Calculations on trichloro(cyclopentadienyl)hafnium adsorbed on a full inhibitor layer of aniline (bound by aniline + OH* → C6H6N* + H2O; 4.2 per nm²) on amorphous HfO2 with 6.7 OH per nm² (1.19 nm² cell, gas at 10 Pa) with transition-state theory on optB88-vdW//r²SCAN+rVV10 (remark: not checked against measurements; one patch of a glass that a learned potential made; with estimated vibrations) yield a log10 of the equilibrium fractional coverage by the intact molecule at 250 °C, ignoring reactions of -7.5.
Calculations on H2 adsorbed on TiN(111), with a full layer of O in the places of the next N, and H on one O in three, carrying the product of O-H* + Ru(EtCp)(NC4H4) → O-Ru(EtCp)* + pyrrole (0.93 nm² cell, gas at 10 Pa) with transition-state theory on optB88-vdW//r²SCAN+rVV10 (remark: not checked against measurements; the precursor's own reaction is doubtful) yield a log10 of the equilibrium fractional coverage by the intact molecule at 250 °C, ignoring reactions of -7.4.
Calculations on H2 adsorbed on β-Si3N4(0001) with 6.0 OH and 6.0 NH per nm², carrying the product of O-H* + Mo(NMe2)4 → O-Mo(NMe2)3* + HNMe2 (1.50 nm² cell, gas at 10 Pa) with transition-state theory on HSE06-D3(BJ)//r²SCAN+rVV10 (remark: not checked against measurements; a bond of the adsorbed molecule is much longer than in the gas; the precursor's own reaction is doubtful; the slab has a lower form) yield a log10 of the equilibrium fractional coverage by the intact molecule at 250 °C, ignoring reactions of -13.9.
With transition-state theory on optB88-vdW//r²SCAN+rVV10, we obtain for H2O adsorbed on a full inhibitor layer of (dimethylamino)dimethyl(octyl)silane (bound by SiMe2(nOct)(NMe2) → SiC11H26N* + CH3*; 1.3 per nm²) on bare W(110) (1.48 nm² cell, gas at 10 Pa) (remark: r2SCAN+rVV10 missed its lab check on layers' densities and losses) a log10 of the equilibrium fractional coverage by the intact molecule at 250 °C, ignoring reactions of -9.9.
With transition-state theory on ωB97M-V//r²SCAN+rVV10, we obtain for (1,3-cyclohexadiene)(methylcyclopentadienyl)iridium adsorbed on methylated amorphous SiO2 (a model of SiOCH), with 2.8 Si-CH3 and 1.4 OH per nm² (1.45 nm² cell, gas at 10 Pa) (remark: not checked against measurements; one patch of a glass that a learned potential made; the slab may have a lower form) a log10 of the equilibrium fractional coverage by the intact molecule at 250 °C, ignoring reactions of -6.4.
Calculations on tricarbonyl(trimethylenemethane)ruthenium adsorbed on a full inhibitor layer of pyridine (bound by pyridine → C5H4N* + H*; 2.0 per nm²) on amorphous MoO3 slab with a surface OH density of 4.1 per nm², modeling the native oxide on molybdenum (1.46 nm² cell, gas at 10 Pa) with transition-state theory on optB88-vdW//r²SCAN+rVV10 (remark: not checked against measurements; a structure isn't fully relaxed; one patch of a glass that a learned potential made; with estimated vibrations) yield a log10 of the equilibrium fractional coverage by the intact molecule at 250 °C, ignoring reactions of -4.4.
Calculations on H2 adsorbed on wurtzite CoO(0001) with 5.7 bridging OH per nm² (a model of cobalt's native oxide), carrying the product of Ru(tmm)(CO)3 → C7H5O3Ru* + H* (by C-H scission, and then H2O leaves to the gas, taking the surface's OH with it) (1.40 nm² cell, gas at 10 Pa) with transition-state theory on r²SCAN+rVV10 (remark: not checked against measurements; the precursor's own reaction is doubtful) yield a log10 of the equilibrium fractional coverage by the intact molecule at 250 °C, ignoring reactions of -5.9.
With transition-state theory on r²SCAN+rVV10, we obtain for MoCl5 adsorbed on a full inhibitor layer of butanethiol (bound by BuSH → C4H9S* + ½ H2; 5.0 per nm²), less one molecule per cell, on 0.50 ML O/Mo(110) in the (2×1) phase (3-fold hollow sites) (1.82 nm² cell, gas at 10 Pa) (remark: not checked against measurements; each molecule is taken to wait as the bound ion; the adsorbed precursor is ionized, so this holds only at about one per cell; the reference layer relaxed to a lower form; with estimated vibrations) a log10 of the equilibrium fractional coverage by the intact molecule at 400 °C, ignoring reactions of -1.3.
With transition-state theory on rev-vdW-DF2//r²SCAN+rVV10, we obtain for tricarbonyl(trimethylenemethane)ruthenium adsorbed on a full inhibitor layer of butylphosphonic acid (bound by BuPO3H2 → PC4H10O3* + ½ H2; 5.4 per nm²) on clean Co(0001) (1.47 nm² cell, gas at 10 Pa) (remark: not checked against measurements; with estimated vibrations) a log10 of the equilibrium fractional coverage by the intact molecule at 250 °C, ignoring reactions of -11.7.
Calculations on HfCl4 adsorbed on a full inhibitor layer of aniline (bound by aniline → C6H6N* + H*; 1.7 per nm²), less one molecule per cell, on bare RuO2(110) slab (1.18 nm² cell, gas at 10 Pa) with transition-state theory on optB88-vdW//r²SCAN+rVV10 (remark: not checked against measurements; its electronic state is in doubt; r2SCAN+rVV10's magnetism here may be an artefact; with estimated vibrations) yield a log10 of the equilibrium fractional coverage by the intact molecule at 250 °C, ignoring reactions of 0.0.
Calculations on RuO4 adsorbed on hydroxylated rutile SnO2 (110) slab with 4.7 terminal OH/nm² and 4.7 bridging OH/nm² (1.29 nm² cell, gas at 10 Pa) with transition-state theory on ωB97M-V//r²SCAN+rVV10 (remark: not checked against measurements; sensitive to the slab's thickness) yield a log10 of the equilibrium fractional coverage by the intact molecule at 250 °C, ignoring reactions of -7.9.
With transition-state theory on rev-vdW-DF2//r²SCAN+rVV10, we obtain for HfCl4 adsorbed on a full inhibitor layer of (dimethylamino)trimethylsilane (bound by SiMe3(NMe2) → SiC5H14N* + ½ H2; 2.0 per nm²), less one molecule per cell, on bare tetragonal W2N(001) in the β-Mo2N structure (1.46 nm² cell, gas at 10 Pa) (remark: not checked against measurements; its electronic state is in doubt; the slab has a lower form; with estimated vibrations) a log10 of the equilibrium fractional coverage by the intact molecule at 250 °C, ignoring reactions of 0.0.
With transition-state theory on r²SCAN+rVV10, we obtain for H2 adsorbed on hydroxylated monoclinic ZrO2(-111), with 4.5 bridging OH per nm², carrying the product of Mo(C6H6)2 → Mo(C6H6)* + C6H6 (1.33 nm² cell, gas at 10 Pa) (remark: not checked against measurements; the precursor's own reaction is doubtful) a log10 of the equilibrium fractional coverage by the intact molecule at 250 °C, ignoring reactions of -7.7.
Calculations on tricarbonyl(1,3-cyclohexadiene)ruthenium adsorbed on amorphous WO3 with 4.1 OH per nm² (a model of tungsten's native oxide) (1.46 nm² cell, gas at 10 Pa) with transition-state theory on HSE06-D3(BJ)//r²SCAN+rVV10 (remark: not checked against measurements; one patch of a glass that a learned potential made) yield a log10 of the equilibrium fractional coverage by the intact molecule at 250 °C, ignoring reactions of -5.7.
With transition-state theory on r²SCAN+rVV10, we obtain for tetrakis(dimethylamido)hafnium adsorbed on a full inhibitor layer of butyltrihydroxysilane (bound by Si(nBu)(OH)3 → SiC4H11O3* + ½ H2; 5.1 per nm²) on bare Ru(0001) (1.57 nm² cell, gas at 10 Pa) (remark: not checked against measurements; with estimated vibrations) a log10 of the equilibrium fractional coverage by the intact molecule at 250 °C, ignoring reactions of -9.6.
Calculations on HfCl4 adsorbed on a full inhibitor layer of (dimethylamino)trimethylsilane (bound by SiMe3(NMe2) + H* → SiC3H9* + C2H7N; 3.4 per nm²) on Si(100)-(2×1), with one OH and one H on each dimer, and every OH on the same side of the row (1.18 nm² cell, gas at 10 Pa) with transition-state theory on ωB97M-V//r²SCAN+rVV10 (remark: not checked against measurements; with estimated vibrations) yield a log10 of the equilibrium fractional coverage by the intact molecule at 250 °C, ignoring reactions of -10.1.
Calculations on bis(ethylcyclopentadienyl)ruthenium adsorbed on Si0.5Ge0.5(100), with OH on each dimer's Si and H on its Ge, on alternate sides of the row (1.22 nm² cell, gas at 10 Pa) with transition-state theory on rev-vdW-DF2//r²SCAN+rVV10 (remark: not checked against measurements; one random arrangement of the alloy) yield a log10 of the equilibrium fractional coverage by the intact molecule at 250 °C, ignoring reactions of -5.8.
Calculations on bis(ethylcyclopentadienyl)ruthenium adsorbed on a full inhibitor layer of 3-hexyne (bound by hexyne + H* → C6H11*; 2.8 per nm²), less one molecule per cell, on Cu2O(100) slab with 5.6 bridge-bonded OH per nm² (native Cu oxide model) (1.43 nm² cell, gas at 10 Pa) with transition-state theory on optB88-vdW//r²SCAN+rVV10 (remark: not checked against measurements; with estimated vibrations) yield a log10 of the equilibrium fractional coverage by the intact molecule at 250 °C, ignoring reactions of -2.5.
Calculations on tris(dimethylamino)silane adsorbed on a full inhibitor layer of aniline (bound by aniline → C6H6N* + ½ H2; 5.4 per nm²), less one molecule per cell, on clean Cu(111) (1.48 nm² cell, gas at 10 Pa) with transition-state theory on optB88-vdW//r²SCAN+rVV10 (remark: not checked against measurements; with estimated vibrations) yield a log10 of the equilibrium fractional coverage by the intact molecule at 250 °C, ignoring reactions of -8.1.
With transition-state theory on rev-vdW-DF2//r²SCAN+rVV10, we obtain for tricarbonyl(trimethylenemethane)ruthenium adsorbed on a full inhibitor layer of bis(dimethylamino)dimethylsilane (bound by SiMe2(NMe2)2 → SiC4H12N* + C2H6N*; 1.3 per nm²) on clean C54-TiSi2(001) (1.57 nm² cell, gas at 10 Pa) (remark: not checked against measurements; the adsorbed molecule has taken so much charge that it has all but reacted; the slab has a lower form; with estimated vibrations) a log10 of the equilibrium fractional coverage by the intact molecule at 250 °C, ignoring reactions of -2.0.
With transition-state theory on rev-vdW-DF2//r²SCAN+rVV10, we obtain for HfCl4 adsorbed on a full inhibitor layer of aniline (bound by aniline → C6H6N* + ½ H2; 3.4 per nm²), less one molecule per cell, on bare WC(0001), ending in W (0.88 nm² cell, gas at 10 Pa) (remark: not checked against measurements; the layer has a lower form; with estimated vibrations) a log10 of the equilibrium fractional coverage by the intact molecule at 250 °C, ignoring reactions of 0.0.
With transition-state theory on r²SCAN+rVV10, we obtain for MoCl5 adsorbed on a full inhibitor layer of (dimethylamino)trimethylsilane (bound by SiMe3(NMe2) → SiC5H14N* + H*; 2.7 per nm²), less one molecule per cell, on bare CoSi2(111), ending in a Si-Co-Si trilayer (1.10 nm² cell, gas at 10 Pa) (remark: not checked against measurements; the adsorbed precursor is ionized, so this holds only at about one per cell; with estimated vibrations) a log10 of the equilibrium fractional coverage by the intact molecule at 400 °C, ignoring reactions of -3.5.
Calculations on RuO4 adsorbed on Ge(100)-(2×1), with one H on each dimer atom (1.28 nm² cell, gas at 10 Pa) with transition-state theory on r²SCAN+rVV10 (remark: not checked against measurements; an electron probably moves on adsorption) yield a log10 of the equilibrium fractional coverage by the intact molecule at 250 °C, ignoring reactions of -6.2.
Calculations on bis(ethylcyclopentadienyl)ruthenium adsorbed on a full inhibitor layer of (dimethylamino)trimethylsilane (bound by SiMe3(NMe2) → SiC5H14N* + ½ H2; 1.9 per nm²) on clean Ir(111) (1.59 nm² cell, gas at 10 Pa) with transition-state theory on optB88-vdW//r²SCAN+rVV10 (remark: not checked against measurements; with estimated vibrations) yield a log10 of the equilibrium fractional coverage by the intact molecule at 250 °C, ignoring reactions of -5.3.
With transition-state theory on r²SCAN+rVV10, we obtain for (cyclopentadienyl)tris(dimethylamido)hafnium adsorbed on a-InGaZnO4 slab with 6.9 surface OH per nm² (1.16 nm² cell, gas at 10 Pa) (remark: not checked against measurements; one patch of a glass that a learned potential made; the slab has a lower form) a log10 of the equilibrium fractional coverage by the intact molecule at 250 °C, ignoring reactions of 0.0.